First-principles data

r²SCAN run on CSi₅ (P6̄m2), neutral Si monovacancy (V_Si) (site 4 of 5), 36-atom cell finished: mean outward shift of the defect site's first shell of neighbours = -0.422 Å, largest shift of a host atom = 0.448 Å
WC run on SrPd₂Ge₂ (I4/mmm), (100) surface plane, 4.4 Å film finished: work function = 3.49 eV
PBE+D3(BJ) run on ordered SnS₁.₅Te₀.₅ (Pmc2₁) finished: formation energy = -0.38 eV per atom
GGA-PBEsol run on In2GaS3, sheet finished: ionization potential = 6.34 eV
HSE06@PBE run on cinnabar HgTe, (101̄0) surface plane, 13.7 Å film finished: calculated band gap = 1.26 eV [lab value: bulk HgTe (F-43m): band gap 0.0 eV (300 K)]
rev-vdW-DF2 run on Fe₂NiSe₃ (P2₁/m) (remark: doubtful) finished: density of states within about 0.4 eV of the Fermi level = 0.847 states/eV per atom, spin polarisation near the Fermi level = 12.17 %, largest spin moment on one atom = 0.999 μB
GGA-PBEsol run on Cd5MgS2Se4 (P3m1) finished: lattice constant a = 4.232 Å, lattice constant c = 20.67 Å
MACE-MPA-0 (machine-learned potential) run on HfWN₂ (P6̄m2), neutral Hf monovacancy (V_Hf), 36-atom cell, from the pure elements finished: formation energy = -0.05 eV